First-principles data

Compound; Symmetry; Case; measured; Method; Remark; Result
(100) Ir4Ru5 surface; No. 139; slab thickness = 8.0 Å; -; PBEsol+DMFT; -; "maximum PM-phase persistent d-shell moment 0.327 μB; largest instantaneous d-electron local moment 1.651 μB; mass enhancement m*/m 1.187"
(100) layered perovskite O4RuSr2 surface; -; slab thickness = 7.7 Å; -; HISS+SOC; doubtful; calculated min. direct gap 1.980 eV
Co2CuAl2; I4/mmm; (110) surface, 8.0 Å film; -; r2SCAN; -; "density of states within about 0.2 eV of the Fermi energy 0.565 states/eV per atom; spin polarisation in the vicinity of the Fermi level -36.70 %; maximum local spin moment 1.603 μB"
Au4MnY; -; (110) thin film, approx. thickness 8 Å, Ag instead of the outermost Au; -; AM05; -; calculated band gap Eg 0.00 eV
(100) Cu2Zn3 surface; No. 43; slab thickness = 8.7 Å; -; r2SCAN; -; work function Φ 4.64 eV
CoPt2Ni2; R3m; (11-20) surface, 5.3 Å film; -; PBEsol; -; "mean NN distance 2.405 Å; distance between the top and bottom atomic planes of the slab 4.059 Å; minimum distance between any two atoms 2.315 Å"
Nb5Si3; Fmmm; Mg substituting for Si (9-fold site), 1 in 12; -; rMS-RPBEl; doubtful: it includes the strain energy of another functional's geometry; substitutional energy 3.46 eV
AgAu2Mg2; No. 127; point defect In_Ag, substitution level 1/8; -; HSE06; -; density of states within about 0.4 eV of the Fermi energy 0.263 states/eV per atom
ZrTiFe2Ir2Al2; P-4m2; Zn substituting for Fe, 1 in 8; -; PET-OMat-S (machine-learned potential); -; substitutional energy 0.51 eV
Al6Au2Pd; No. 71; -; -; PBEsol; -; bulk modulus B0 116 GPa
Hf2TiSe2Te4; -; Bi substituting for Te (next to 3 Hf) in a sheet, 1 in 12; -; HSE06; -; density of states within about 0.4 eV of the Fermi energy 0.180 states/eV per atom
(100) Ag2CuMg surface; No. 139; slab thickness = 10.0 Å; -; r2SCAN; -; "mean NN distance 2.745 Å; distance between the top and bottom atomic planes of the slab 8.278 Å; minimum distance between any two atoms 2.688 Å"
MoNiPtV; No. 47; point defect Fe_V, substitution level 1/8; -; PBEsol; -; "density of states within about 0.4 eV of the Fermi energy 0.882 states/eV per atom; spin polarisation in the vicinity of the Fermi level 0.95 %; M_tot per cell 3.033 μB; maximum local spin moment 2.291 μB"
In3Zr5; No. 193; neutral point defect V_In, 32-atom host supercell; -; MS0; -; density of states within about 0.4 eV of the Fermi energy 1.006 states/eV per atom
BaCrO4; No. 141; point defect Sr_Ba, substitution level 1/6; undoped BaCrO4 (Pnma): band gap = 2.63 eV; r2SCAN; -; "calculated largest gap near EF 2.628 eV; calculated E_LUMO − E_HOMO 2.628 eV"
AsOsZr; No. 157; point defect P_As (next to 6 Os and 3 Zr), substitution level 1/9; -; MS-B86bl; doubtful: it includes the strain energy of another functional's geometry; substitutional energy -0.77 eV
Mg4PdAl; I422; -; -; r2SCAN; -; volume 19.5 Å³/atom
(10-10) Cu2V surface; No. 191; slab thickness = 14.3 Å; -; optB86b-vdW; -; work function Φ 5.22 eV
BaO5Se2; No. 15; -; -; SevenNet-l3i5+D3(BJ) (machine-learned potential); -; formation energy from the elements -1.51 eV per atom
(010) CoSi2Zr2 surface; No. 12; slab thickness = 3.8 Å; -; HSE06; -; calculated band gap Eg 0.00 eV
GaPtSr; No. 187; point defect Si_Ga, substitution level 1/8; -; PBEsol; doubtful; substitutional energy -0.31 eV
Au6TiY; No. 25; neutral point defect V_Au (site 2 of 4), 32-atom cell, μi = μi(pure element); -; r2SCAN; -; E_f 1.25 eV
FePdTe4; P2/m; -; -; HSEsol; -; maximum local spin moment 1.583 μB
AgAu9Mg2; No. 123; neutral point defect V_Ag, 48-atom cell, μi = μi(pure element); -; r2SCAN; -; E_f 0.55 eV
MnRu5; No. 10; -; -; r2SCAN; -; "density of states within about 0.4 eV of the Fermi energy 0.967 states/eV per atom; spin polarisation in the vicinity of the Fermi level 5.47 %; maximum local spin moment 3.119 μB"
ordered W0.5Mo0.5CuAl4; No. 149; neutral point defect V_Cu (next to 9 Al and 3 Mo), 36-atom cell, μi = μi(pure element); -; r2SCAN; -; E_f 1.23 eV
(100) In4SnTe5 surface; No. 139; slab thickness = 8.8 Å; -; r2SCAN+D3(BJ)+SOC; -; density of states within about 0.2 eV of the Fermi energy 0.413 states/eV per atom
(111) F6PdRb2 surface; No. 225; slab thickness = 4.9 Å; -; HSE06; -; surface energy per unit area 0.10 J m⁻²
Au2InLu2; No. 127; point defect Cd_Au, substitution level 1/12; -; r2SCAN; -; density of states within about 0.4 eV of the Fermi energy 0.498 states/eV per atom
CaOCl; C2/m; sheet, 1 layer; -; r2SCAN+D3(BJ); -; electron affinity χ 4.19 eV
(110) Ir4NiW5 surface; No. 123; slab thickness = 3.9 Å; -; PBEsol; doubtful; density of states within about 0.2 eV of the Fermi energy 0.883 states/eV per atom
YZn6Zr5; No. 71; -; -; r2SCAN+SOC; -; density of states within about 0.4 eV of the Fermi energy 0.633 states/eV per atom